First-principles data

Q: What does ωB97X-D3(BJ) give for gaseous WOCl4(NCMe) (name: (acetonitrile)tetrachlorooxotungsten)?
A: The Cl-W-O angle is 99 degrees and the N-W-O angle is 180 degrees.

Task: estimate the HSE06 on r²SCAN+rVV10 geometries result for a free-standing (100) film of 4 cation layers cut from polar orthorhombic (Pca21) Hf0.5Zr0.5O2 (polar axis c, Hf and Zr in alternate planes, with 2 H2O taken up on each face per 26 Å² cell) (remark: not checked against measurements; sensitive to the arrangement of H; the k-mesh can miss a band edge).
Answer: ionisation energy (polarization's positive face) 6.90 eV, ionisation energy (polarization's negative face) 7.20 eV, electron affinity (polarization's positive face) 1.18 eV, electron affinity (polarization's negative face) 1.48 eV and computed band gap (counting any surface states) 5.72 eV

Task: estimate the RPBE//rev-vdW-DF2 result for CCCCC adspecies on the Si-terminated (011) surface of IrSi (cell axes b < a < c) (remark: the same calculation in rev-vdW-DF2 missed its lab check).
Answer: formation energy (against CH4(g) and H2(g)) 11.60 eV

Task: estimate the r²SCAN with semicore states result for the 24 In atoms in low-density non-crystalline InGaZnO4 (mass density 5.53 g/cm³) (defect-free quenched configuration #3) (remark: such values missed their lab check, which had only other elements; a learned potential made the glass).
Answer: mean size of the quadrupole coupling C_Q of ¹¹⁵In (over all) 205 MHz, mean size of the quadrupole coupling C_Q of ¹¹⁵In (over the 9 bonded to 5 O) 239 MHz and mean size of the quadrupole coupling C_Q of ¹¹⁵In (over the 13 bonded to 6 O) 183 MHz

Q: What does PBEsol + Boltzmann transport with a constant relaxation time give for intermetallic Li2AgSn2 in I41/amd, tetragonal (r2SCAN-relaxed structure) (remark: the same calculation in r2SCAN missed its lab check on Hall coefficients for a constant mean free path)?
A: The ordinary weak-field Hall coefficient at 295 K (negative if electron-like) (field along a) is 4.28 ×10⁻¹⁰ m³/C, the ordinary weak-field Hall coefficient at 295 K (negative if electron-like) (field along c) is 2.76 ×10⁻¹⁰ m³/C and the ordinary weak-field Hall coefficient at 295 K (negative if electron-like) (averaged over directions) is 3.77 ×10⁻¹⁰ m³/C.

Q: What does r2SCAN give for an excess nitrogen atom in a-TaN (in one cell, at the most stable site, with nearby atoms Ta 2.07, Ta 2.08, Ta 2.10, Ta 2.16, Ta 2.23 Å away) (remark: a learned potential made the glass)?
A: The Bader charge of N is -1.64 e, the rough partial volume of N is 3.7 Å³ and the largest displacement of a host atom (one of Ta) is 0.20 Å.

Task: estimate the transition-state theory on ωB97M-V//r²SCAN+rVV10 result for the reaction N-H* + HfCp(NMe2)3 → N-Hf(C5H5)(NMe2)2* + HNMe2 (HfCp(NMe2)3 = (cyclopentadienyl)tris(dimethylamido)hafnium) at a full inhibitor layer of butylamine (bound by BuNH2 → C4H11N*; 1.7 per nm²), less one molecule per cell, on amorphous Si3N4 surface with 4.3 NH2 nm⁻² and 4.3 NH nm⁻² (surface cell area 1.16 nm², p = 10 Pa) (remark: not checked against measurements; its edge-sharing tetrahedra may be unusually reactive; one patch of a glass that a learned potential made; the slab has a lower form; with estimated vibrations).
Answer: log10 of the rate constant of the reaction from the adsorbed state in s⁻¹ (250 °C) 1.0

Task: estimate the PBE0-D3(BJ)//ωB97X-D3(BJ) result for the electron-induced dipolar dissociation of gaseous CoF2Cl into F⁻ and CoFCl⁺ (remark: not checked against measurements).
Answer: thermochemical threshold energy at 0 K 10.36 eV

Task: estimate the r²SCAN+rVV10 result for a C atom (bonded to 2 H and 2 C; one of 2 alike) of intact adsorbed BuNH2 on (2×2)-O_hcp/Ru(0001) at θ_O = 0.25 (coverage 0.99 × 10¹⁴ cm⁻²).
Answer: shortest bond length C-H 1.09 Å, longest bond length C-H 1.10 Å, bond length C-C 1.52 Å and height above the adsorbate-free surface's top heavy atom 2.9 Å

Q: What does transition-state theory on RPBE//r²SCAN+rVV10 give for the reaction SiH2Cl2(g) → SiHCl2* + H* (dissociative adsorption) at the two atoms of one dimer (bare Si and bare Si) on clean Si(001)-(2×1) with a single substitutional Sb in the top layer, at the nearest equivalent site not directly bonded to the reaction site (2.36 nm² simulation cell) (remark: r2SCAN+rVV10 missed its lab check on barriers)?
A: The log10 of the rate of crossing the barrier in s⁻¹ (from the gas at 1 Torr, per free site, 400 °C) is -2.3, the log10 of the rate of crossing the barrier in s⁻¹ (from the gas at 1 Torr, per free site, 600 °C) is -1.4, the log10 of the rate of crossing the barrier in s⁻¹ (from the gas at 1 Torr, per free site, 800 °C) is -0.8 and the log10 of the rate of crossing the barrier in s⁻¹ (from the gas at 1 Torr, per free site, 1000 °C) is -0.4.

Task: estimate the r²SCAN+rVV10 result for wurtzite AlN co-doped with Zn (8.33% of cation sites) and Si (8.33% of cation sites) ((0001) epitaxial film, biaxial strain of -2%, alloy modelled by one Al40Zn4Si4N48 SQS, spatially uniform P reversal passing through hexagonal BN-like layers) (remark: this method missed its lab check; real films switch at far lower fields).
Answer: intrinsic coercive field from the path's steepest slope (forward) 48.7 MV/cm and intrinsic coercive field from the path's steepest slope (backward) 48.7 MV/cm

Task: estimate the rev-vdW-DF2//r²SCAN+rVV10 result for the reaction O-H* + MoOF4 → O-MoF4(OH)* on Mo native oxide, modeled as a-MoO3 with 4.1 OH/nm² (1.46 nm² periodic slab model) (remark: not checked against measurements; one patch of a glass that a learned potential made).
Answer: reaction energy (from the separated reactants to the adsorbed products) -0.10 eV